Sr₂ScPt₄Sn₃ (P4̄m2, #115) | r²SCAN | volume 23.1 Å³ per atom
TiTaPt2 (P4/mmm) | r²SCAN | unscreened plasma energy of free electrons 5.82 eV | least unscreened plasma energy over polarisations 5.26 eV | lowest plasmon 13.95 eV | plasmonic quality −ε1/ε2 at 633 nm 0.41 | sunlight absorbed by an opaque piece 37 % | daylight through a 10 nm film 22 %
Ca₂IrB₁₀ (Pbam, #55) | r²SCAN | formation energy -0.48 eV per atom
C₁₄H₁₂Br₂CoO₆ (C2/c, #15) | r2SCAN+rVV10 | energy above hull 250 meV/atom | cohesive energy 4.96 eV/atom | density 2.19 g/cm³